First-principles data

r2SCAN run on Nb₅SrO₈ (P4/m), neutral B interstitial, 28 atoms per supercell, pure elements as reference finished: defect formation energy = -0.02 eV
LDA run on W₂SSe₃ (P3m1), neutral W self-interstitial, 48 atoms per supercell, pure elements as reference (remark: doubtful: it includes the strain energy of another functional's geometry) finished: defect formation energy = 4.96 eV
PBEsol run on La3Ir3Ga2 (P21/m), neutral La vacancy (8-fold site), 32-atom cell, from the pure elements finished: defect formation energy = 3.45 eV
HSE06 run on Al₃As₂Sb (Pm), neutral vacancy on the As sublattice (site 4 of 4), 48 atoms per supercell, pure elements as reference (remark: doubtful: it includes the strain energy of another functional's geometry) finished: defect formation energy = 4.44 eV
r2SCAN run on CaP₂O₄H₄ (C2/c), neutral vacancy on the O sublattice (2-fold site), 44 atoms per supercell, pure elements as reference (remark: doubtful: it includes the strain energy of another functional's geometry) finished: defect formation energy = 4.25 eV
SOGGA run on Al₃MnY₃Ge₂ (P6̄2m), neutral vacancy on the Y sublattice, 27 atoms per supercell, pure elements as reference (remark: not the ground state; doubtful: it includes the strain energy of another functional's geometry) finished: defect formation energy = 3.72 eV
vdW-DF run on Mg5Zn2In (Fmmm), neutral Mg vacancy (4-fold site), 32-atom cell, from the pure elements (remark: doubtful: it includes the strain energy of another functional's geometry) finished: defect formation energy = 0.82 eV
r²SCAN+SOC run on Ga₂In₂N₃As (Cm), neutral As antisite on the Ga site (site 1 of 2), 32 atoms per supercell, pure elements as reference (remark: doubtful: it includes the strain energy of another functional's geometry) finished: defect formation energy = 3.14 eV